Computed values

## SiGe (Ge fraction 0.25)/SiGe (Ge fraction 0.125) heterojunction, coherently strained to (001)-oriented Si
HSE06 + spin-orbit coupling results
electron barrier from the first layer into the second: -0.0451 eV
hole barrier from the first layer into the second: 0.131 eV
computed first layer's gap: 0.935 eV
computed second layer's gap: 1.02 eV

## β-Ga2O3/β-In0.5Ga1.5O3 on β-In0.25Ga1.75O3(−201)
a dielectric-dependent hybrid + spin-orbit coupling results
electron barrier from the first layer into the second: -0.0403 eV
computed first layer's gap: 4.80 eV
computed second layer's gap: 4.54 eV

## KTa₀.₂₅Sb₀.₇₅O₃/YScO₃ heterojunction, coherently strained to (001)-oriented KTa₀.₂₅Sb₀.₇₅O₃
a dielectric-dependent hybrid + spin-orbit coupling results
remark: this method failed a lab check: barrier for electrons
electron barrier from the first layer into the second: 4.09 eV

## ZnS₀.₃₇₅Se₀.₃₁₂₅Te₀.₃₁₂₅/Hg₀.₁₂₅Zn₀.₈₇₅S₀.₈₇₅Se₀.₁₂₅ heterojunction, coherently strained to (001)-oriented GaAs
HSE06 + spin-orbit coupling results
electron barrier from the first layer into the second: -0.310 eV
hole barrier from the first layer into the second: 0.634 eV
computed first layer's gap: 2.06 eV
computed second layer's gap: 2.39 eV

## SiGe (Ge fraction 0.90625)/Hg₀.₁₂₅Zn₀.₁₂₅Mg₀.₇₅S heterojunction, coherently strained to (110)-oriented GaAs
HSE06 + spin-orbit coupling results
remark: this method failed a lab check: barrier for electrons
electron barrier from the first layer into the second: 0.0699 eV

## ZnTe/MgS₀.₃₇₅Se₀.₄₃₇₅Te₀.₁₈₇₅ heterojunction, coherently strained to (001)-oriented ZnTe
HSE06 + spin-orbit coupling results
electron barrier from the first layer into the second: -0.200 eV
hole barrier from the first layer into the second: 1.24 eV
computed first layer's gap: 1.99 eV
computed second layer's gap: 3.03 eV

## GaAsP (P fraction 0.5)/AlAsP (P fraction 0.625) heterojunction, coherently strained to (001)-oriented Al₀.₈₁₂₅Ga₀.₁₈₇₅As
HSE06 + spin-orbit coupling results
electron barrier from the first layer into the second: -0.453 eV
hole barrier from the first layer into the second: 0.627 eV
computed first layer's gap: 1.70 eV
computed second layer's gap: 1.87 eV

## In0.1875Ga0.8125Sb/In0.25Al0.75As0.1875Sb0.8125 on InAs(001)
HSE06 + spin-orbit coupling results
electron barrier from the first layer into the second: 0.496 eV
hole barrier from the first layer into the second: 0.445 eV
computed first layer's gap: 0.439 eV
computed second layer's gap: 1.38 eV

## β-In0.25Ga1.75O3/β-Al0.5In0.5GaO3 on β-Al0.5In0.5GaO3(001)
a dielectric-dependent hybrid + spin-orbit coupling results
electron barrier from the first layer into the second: 0.172 eV
computed first layer's gap: 4.66 eV
computed second layer's gap: 4.66 eV

## ZnCdSe (Zn fraction 0.6875)/Hg₀.₁₈₇₅Zn₀.₅₆₂₅Mg₀.₂₅Se heterojunction, coherently strained to (001)-oriented Zn₀.₇₅Cd₀.₂₅Se
HSE06 + spin-orbit coupling results
electron barrier from the first layer into the second: -0.113 eV
hole barrier from the first layer into the second: 0.0679 eV
computed first layer's gap: 1.91 eV
computed second layer's gap: 1.86 eV

## InAsP (P fraction 0.3125)/AlAs₀.₃₁₂₅P₀.₁₈₇₅Sb₀.₅ heterojunction, coherently strained to (110)-oriented InP
HSE06 + spin-orbit coupling results
electron barrier from the first layer into the second: 0.773 eV
hole barrier from the first layer into the second: 0.0969 eV
computed first layer's gap: 0.660 eV
computed second layer's gap: 1.53 eV

## Zn₀.₃₇₅Cd₀.₆₂₅S₀.₅₆₂₅Se₀.₄₃₇₅/MgS heterojunction, coherently strained to (001)-oriented GaAs
HSE06 + spin-orbit coupling results
electron barrier from the first layer into the second: 1.21 eV
hole barrier from the first layer into the second: 1.36 eV
computed first layer's gap: 1.96 eV
computed second layer's gap: 4.53 eV

## SrGeO₃/Sr₀.₅Pb₀.₅TiO₃ heterojunction, coherently strained to (001)-oriented SrTiO₃
a dielectric-dependent hybrid + spin-orbit coupling results
remark: this method failed a lab check: barrier for electrons
electron barrier from the first layer into the second: 1.39 eV

## InGaAs (In fraction 0.1875)/AlGaAs (Al fraction 0.5625) heterojunction, coherently strained to (001)-oriented GaAs
HSE06 + spin-orbit coupling results
electron barrier from the first layer into the second: 0.517 eV
hole barrier from the first layer into the second: 0.405 eV
computed first layer's gap: 1.03 eV
computed second layer's gap: 1.96 eV

## Al0.4375Ga0.5625N/Al0.8125Ga0.1875N on AlN(0001)
HSE06 + spin-orbit coupling results
electron barrier from the first layer into the second: 0.523 eV
computed first layer's gap: 4.26 eV
computed second layer's gap: 5.18 eV

## AlGaN (Al fraction 0.75)/InAlN (In fraction 0.125) heterojunction, coherently strained to (0001)-oriented Al₀.₅Ga₀.₅N
HSE06 + spin-orbit coupling results
electron barrier from the first layer into the second: -0.310 eV
computed first layer's gap: 4.79 eV
computed second layer's gap: 4.42 eV